First-principles data

| Formula | Space group | Case | Functional | Result |
|---|---|---|---|---|
| NiAs-type AlP | P6₃/mmc | boron atom occupying an aluminum lattice site (B_Al), 1-in-18 replacement | r2SCAN meta-GGA | electronic density of states near the Fermi level (within about 0.4 eV) 0.150 states/eV per atom |
| cubic Ga₂CoIr | Fm3̄m | neutral antisite iridium on the cobalt sublattice (Ir_Co), supercell size: 32 atoms | DFT (PBEsol) | electronic density of states near the Fermi level (within about 0.4 eV) 0.457 states/eV per atom; spin polarisation in the vicinity of the Fermi level 10.61 %; maximum local spin moment 0.531 μ_B |
| tetragonal IrCs₂Cl₄IBr | I4mm | - | SCAN+rVV10 | electronic density of states near the Fermi level (within about 0.4 eV) 0.583 states/eV per atom; spin polarisation in the vicinity of the Fermi level -40.58 %; maximum local spin moment 0.571 μ_B |
| orthorhombic MoV₃Ge₈ | Immm | - | mBEEF | electronic density of states near the Fermi level (within about 0.4 eV) 0.428 states/eV per atom |
| trigonal Al₄Cu₂AgIr | P3m1 | neutral antisite aluminum on the iridium sublattice (Al_Ir), supercell size: 32 atoms | OFR2 | electronic density of states near the Fermi level (within about 0.4 eV) 0.260 states/eV per atom |
| trigonal Zn₃PtRhIrY₃ | P3 | - | DFT (PBEsol) | electronic density of states near the Fermi level (within about 0.4 eV) 0.548 states/eV per atom |
| rhombohedral NbTa₆ | R3̄ | - | DFT-LDA | electronic density of states near the Fermi level (within about 0.4 eV) 1.364 states/eV per atom |
| tetragonal CrZr₂HfN₄ | I4̄m2 | neutral antisite zirconium on the hafnium sublattice (Zr_Hf), supercell size: 32 atoms | revTPSS | electronic density of states near the Fermi level (within about 0.4 eV) 0.367 states/eV per atom; spin polarisation in the vicinity of the Fermi level 29.21 %; total magnetic moment per cell 11.91 μ_B; maximum local spin moment 2.913 μ_B |
| monoclinic Fe₂NbTe₃ | P2₁/m | - | HSE06 hybrid DFT | electronic density of states near the Fermi level (within about 0.4 eV) 0.184 states/eV per atom; spin polarisation in the vicinity of the Fermi level -41.23 %; maximum local spin moment 3.147 μ_B |
| TiTa4 | R-3m | Hf substituting for Ti, 1 in 7 | mTASK | electronic density of states near the Fermi level (within about 0.4 eV) 1.293 states/eV per atom |
| hexagonal Pt₂Co | P6̄2m | - | OFR2 | electronic density of states near the Fermi level (within about 0.4 eV) 1.088 states/eV per atom; spin polarisation in the vicinity of the Fermi level -53.62 %; maximum local spin moment 2.100 μ_B |
| rhombohedral Cu₃Co₃W₂ | R32 | - | LAK | electronic density of states near the Fermi level (within about 0.4 eV) 0.600 states/eV per atom |